Computed values

Crystal; Space group; Case; Functional; Result
HgPb2; I4/mcm; -; r2SCAN; density of states within about 0.2 eV of the Fermi level 0.452 states/eV per atom
face-centered cubic Al; -; -; PW91; "density of states at the Fermi level 0.416 states/eV per atom; mean Fermi velocity 14.42 10⁵ m/s"
TaNbN2; Imm2; -1.5% biaxial strain in the (001) plane; PET-MAD-S 1.6 (machine-learned potential); "energy relative to the unstrained cell 11.89 meV/atom; mean in-plane stress, positive in tension -11.62 GPa"
Ge2BiSb3Se8; Pm; -; LDA; density of states within about 0.4 eV of the Fermi level 0.360 states/eV per atom